Calculated properties

compound	space group	case	method	result
VMo2S4	P-1	titanium-for-vanadium substitution, on 1 of 4 sublattice sites	MACE-MPA-0 (machine-learned potential)	energy of substitution -0.99 eV
alpha-TeVO4(001) surface	-	6.0 Å thick film	r²SCAN	ionisation energy 5.16 eV